{"compound": "VAgGa", "space_group": "No. 129", "method": "HSE12", "density of states within about 0.2 eV of the Fermi level [states/eV per atom]": 0.285}
{"compound": "Ir4Ni", "space_group": "No. 166", "system": "-3% biaxial strain in the (0001) plane", "method": "DFT-r2SCAN", "density of states within about 0.2 eV of the Fermi level [states/eV per atom]": 1.083, "energy relative to the unstrained cell [meV/atom]": 64.73, "mean in-plane stress, positive in tension [GPa]": -27.29}
{"compound": "ordered CuS0.5Te0.5", "space_group": "No. 115", "system": "+2.4% biaxial strain in the (100) plane", "method": "SCAN", "density of states within about 0.2 eV of the Fermi level [states/eV per atom]": 0.632, "mean Fermi velocity [10⁵ m/s]": 4.609}
{"compound": "ordered PbGe0.25Sn0.75", "space_group": "No. 35", "system": "+2.4% uniaxial strain along [001]", "method": "DFT-PBEsol", "density of states within about 0.2 eV of the Fermi level [states/eV per atom]": 0.209, "energy relative to the unstrained cell [meV/atom]": 1.917, "uniaxial stress, positive in tension [GPa]": 0.629}
{"compound": "Mg4Rh3Ir", "space_group": "R-3m", "method": "DFT-HSE06", "density of states within about 0.2 eV of the Fermi level [states/eV per atom]": 0.378}
{"compound": "Mg3SnS4", "space_group": "No. 123", "system": "+5.4% shear strain between [100] and [001]", "method": "r2SCAN+SOC", "density of states within about 0.2 eV of the Fermi level [states/eV per atom]": 0.018, "energy relative to the unstrained cell [meV/atom]": 6.821, "shear stress [GPa]": 2.059}
{"compound": "Cu5InTe", "space_group": "No. 123", "method": "optB86b-vdW", "density of states within about 0.2 eV of the Fermi level [states/eV per atom]": 0.291}
{"compound": "InSn", "space_group": "No. 123", "system": "+2% uniaxial strain along [100], other dimensions held", "method": "DFT-PBEsol", "density of states within about 0.2 eV of the Fermi level [states/eV per atom]": 0.515, "mean Fermi velocity [10⁵ m/s]": 11.33, "uniaxial stress, positive in tension [GPa]": 1.684}